Hf4IrAu (space group P4/mmm), +3% uniaxial strain along [001]
functional: HSE06
lowest zone-center optical phonon frequency (negative if imaginary): 62.43 cm^-1

Sn3Se3S2Te (space group P1)
functional: rVV10
lowest zone-center optical phonon frequency (negative if imaginary): 53.01 cm^-1

Ba4SnSiSe8 (space group Pm)
functional: GGA-PBEsol
lowest zone-center optical phonon frequency (negative if imaginary): 13.00 cm^-1
relative permittivity εr (electronic contribution, averaged over directions): 6.244
mean long-wavelength refractive index: 2.499

Cs2CaCdP2 (space group P-4m2)
functional: GGA-PBEsol
lowest zone-center optical phonon frequency (negative if imaginary): 55.27 cm^-1

PtF4 (space group Fdd2)
functional: GGA-PBEsol
lowest zone-center optical phonon frequency (negative if imaginary): 53.24 cm^-1
relative permittivity εr (electronic contribution, averaged over directions): 4.310
mean long-wavelength refractive index: 2.076

ZrSSe (space group P2_1/m), +1.5% (100) biaxial strain, out-of-plane dimension fixed
functional: PET-OMAD-S+D3(BJ) (machine-learned potential)
lowest zone-center optical phonon frequency (negative if imaginary): 82.57 cm^-1

Ru2Pt3 (space group R-3m), (0001)-plane biaxial strain: +2.4%
functional: PET-OMat-S (machine-learned potential)
lowest zone-center optical phonon frequency (negative if imaginary): 55.38 cm^-1

Sr2ZrSnO6 (space group C2/m)
functional: GGA-PBEsol
lowest zone-center optical phonon frequency (negative if imaginary): 73.79 cm^-1
relative permittivity εr (electronic contribution, averaged over directions): 4.397
mean long-wavelength refractive index: 2.097

Ag2Ga2S3Te (space group C2), +1.5% biaxial strain in the (010) plane, other dimensions held
functional: r²SCAN
lowest zone-center optical phonon frequency (negative if imaginary): 29.17 cm^-1

CuZn2GaTe4 (space group I-42m)
functional: r²SCAN
lowest zone-center optical phonon frequency (negative if imaginary): 58.41 cm^-1
average lattice thermal conductivity at 300 K: 12.37 W/m-K
κL (⊥ c, 300 K): 12.31 W/m-K
lattice thermal conductivity κL along c at 300 K: 12.49 W/m-K
mean phonon thermal conductivity κph at 300 K, excluding phonon-isotope scattering: 12.71 W/m-K

ordered Cs0.5Li0.5I (space group P4/nmm), under uniaxial strain of -3% in the [001] direction
functional: r²SCAN
lowest zone-center optical phonon frequency (negative if imaginary): 22.08 cm^-1
relative permittivity εr (electronic contribution, averaged over directions): 3.082
mean long-wavelength refractive index: 1.756
refractive index difference ne − no: -0.026

ordered W0.5Mo0.5Pt2 (space group P4/mmm)
functional: GGA-PBEsol
lowest zone-center optical phonon frequency (negative if imaginary): 48.29 cm^-1

Be2CuAlTe4 (space group I-42m), at 4.5 GPa
functional: HISS
lowest zone-center optical phonon frequency (negative if imaginary): 78.55 cm^-1

Ni5Cu (space group P4/mmm), at the lattice parameters of Ni5Ag
functional: PET-OMat-S (machine-learned potential)
lowest zone-center optical phonon frequency (negative if imaginary): 92.31 cm^-1

HfZrO4 (space group I-4m2)
functional: r²SCAN
lowest zone-center optical phonon frequency (negative if imaginary): 133.1 cm^-1

MgTe (space group F-43m), +0.8% uniaxial strain along [001]
functional: GGA-PBEsol
lowest zone-center optical phonon frequency (negative if imaginary): 238.8 cm^-1
average lattice thermal conductivity at 300 K: 11.15 W/m-K
κL (⊥ c, 300 K): 11.04 W/m-K
lattice thermal conductivity κL along c at 300 K: 11.37 W/m-K
mean phonon thermal conductivity κph at 300 K, excluding phonon-isotope scattering: 11.51 W/m-K

ordered Al2Se1.5S1.5 (space group Cm), +1% [001] uniaxial strain, lateral dimensions fixed
functional: rVV10
lowest zone-center optical phonon frequency (negative if imaginary): 50.56 cm^-1

LiIrBi2O6 (space group R3), (11-20)-plane biaxial strain: -1.2%
functional: GGA-PBEsol
lowest zone-center optical phonon frequency (negative if imaginary): 94.30 cm^-1

MgZn3SeTe3 (space group R3m)
functional: r²SCAN
lowest zone-center optical phonon frequency (negative if imaginary): 33.42 cm^-1
relative permittivity εr (electronic contribution, averaged over directions): 6.773
mean long-wavelength refractive index: 2.603

YAuO2 (space group R-3m)
functional: r²SCAN+D3(BJ)-ATM
lowest zone-center optical phonon frequency (negative if imaginary): 96.07 cm^-1
relative permittivity εr (electronic contribution, averaged over directions): 5.149
mean long-wavelength refractive index: 2.269
refractive index difference ne − no: -0.115

K2NaH2F (space group Cm), (001)-plane biaxial strain: +1.2%
functional: GGA-PBEsol
lowest zone-center optical phonon frequency (negative if imaginary): -57.70 cm^-1
relative permittivity εr (electronic contribution, averaged over directions): 2.629
mean long-wavelength refractive index: 1.621

Al2Sn2Se3S (space group Fmm2), under uniaxial strain of -4.5% in the [010] direction
functional: r²SCAN
lowest zone-center optical phonon frequency (negative if imaginary): 50.89 cm^-1

Li3TaO4 (space group C2/m), +2% biaxial strain in the (001) plane
functional: r²SCAN
remark: doubtful: two programs disagree under PBEsol
lowest zone-center optical phonon frequency (negative if imaginary): 61.46 cm^-1

VWRhPd (space group Pmmm)
functional: HSE06
lowest zone-center optical phonon frequency (negative if imaginary): 125.4 cm^-1

Hg2Cd4SeTe5 (space group P3m1)
functional: SOGGA
lowest zone-center optical phonon frequency (negative if imaginary): 14.98 cm^-1

COS (space group R3m), P = 1.5 GPa
functional: HSE06+D3
lowest zone-center optical phonon frequency (negative if imaginary): 119.8 cm^-1

SrZn2MgGa (space group I4mm)
functional: PET-MAD-S 1.6 (machine-learned potential)
lowest zone-center optical phonon frequency (negative if imaginary): 21.21 cm^-1

Ba2SrNP (space group P4/mmm)
functional: PET-MAD-S 1.6+D3(BJ) (machine-learned potential)
lowest zone-center optical phonon frequency (negative if imaginary): -46.08 cm^-1

Mg3BN3 (space group P4/mmm), under uniaxial strain of -1% in the [001] direction
functional: GGA-PBEsol
lowest zone-center optical phonon frequency (negative if imaginary): 151.2 cm^-1

Ba2MnZn2P2O2 (space group I4/mmm)
functional: r²SCAN
lowest zone-center optical phonon frequency (negative if imaginary): 68.27 cm^-1

Ag5Sn (space group R32)
functional: GGA-PBEsol
lowest zone-center optical phonon frequency (negative if imaginary): 70.73 cm^-1
basal-plane resistivity due to electron-phonon scattering at 300 K: 9.259 μΩ·cm
phonon contribution to the c-axis resistivity at 300 K: 8.578 μΩ·cm
total EPC strength λ: 0.303
electron mean free path at 300 K: 15.43 nm

RuCu3 (space group Cmmm)
functional: BEEF-vdW
lowest zone-center optical phonon frequency (negative if imaginary): 77.89 cm^-1